Ir1 Ni1 Ru2 (P3m1) by r2SCAN (remark: doubtful: it includes the strain energy of another functional's geometry) -> formation energy per atom 0.04 eV atom⁻¹
ordered PbS$_{0.375}$Se$_{0.625}$ (P2/m) by MACE-MPA-0 (machine-learned potential) -> formation energy per atom -0.56 eV atom⁻¹
ordered Mg$_{0.5}$Zn$_{0.5}$F$_2$ (Cmmm) by LDA -> formation energy per atom -3.13 eV atom⁻¹
Li1 O3 W1 (R$\bar{3}$c) by r2SCAN+D3(BJ) -> formation energy per atom -2.30 eV atom⁻¹
Cu1 Pt1 Sr1 (Imma) by PBEsol -> formation energy per atom -0.49 eV atom⁻¹
Al4 As1 B2 P1 Sb4 (P3m1) by PET-OMAD-S+D3(BJ) (machine-learned potential) -> formation energy per atom 0.09 eV atom⁻¹
ordered NbAs$_{0.25}$P$_{0.75}$ (Cc), ordered Cc structure with 50% unlike-atom pairs by PBE (remark: doubtful: it includes the strain energy of another functional's geometry) -> formation energy per atom -0.94 eV atom⁻¹
C2 N3 Nb4 V1 (P$\bar{6}$m2) by PET-MAD-S 1.6 (machine-learned potential) -> formation energy per atom -0.97 eV atom⁻¹
Mo1 O9 W2 (Cmmm) by PBE -> formation energy per atom -2.05 eV atom⁻¹
BiSbSeTe2 (Cm) by rev-vdW-DF2 -> formation energy per atom -0.22 eV atom⁻¹
Br1 Ca1 Sb1 (Fmmm) by PBE -> formation energy per atom -1.12 eV atom⁻¹
Al2 As5 B2 In4 Sb3 (P1) by r2SCAN -> formation energy per atom -0.08 eV atom⁻¹